Computed values

According to r²SCAN-D4//ωB97X-D3(BJ), the gas-phase ligand exchange TaHCl4 + BH3 → TaH2Cl3 + BH2Cl (remark: not checked against measurements) has a molar reaction enthalpy Δ<sub>r</sub>H at T = 298 K of 48.2 kJ/mol.
At the HSE06 on r²SCAN geometries level, an O atom (bonded to 3 In at 2.09 to 2.15 Å) in amorphous In-Zn oxide (In:Zn = 5:1) (defect-free, quenched sample 4) (remark: such values missed their lab check; a learned potential made the glass) shows a NQCC C_Q for ¹⁷O of 5.66 MHz.